| Compound | Space group | Theory | Result |
|---|---|---|---|
| BiScO4 | P2/c | DFT (r2SCAN) | calculated least direct gap 1.61 eV |
| half-Heusler LuPdSb | - | DFT (r2SCAN) | volume 23 Å³/atom |